* PdZnIn (space group Cmcm, no. 63): r2SCAN+rVV10 density 9.32 g/cm³, energy above competing phases 27 meV/atom, cohesive energy 3.36 eV/atom, states at Fermi level 0.27 per eV per atom
* Bi3In3Se8 (space group R-3m): r2SCAN+rVV10 density 6.35 g/cm³, energy above competing phases 89 meV/atom, cohesive energy 3.12 eV/atom, states at Fermi level 0.21 per eV per atom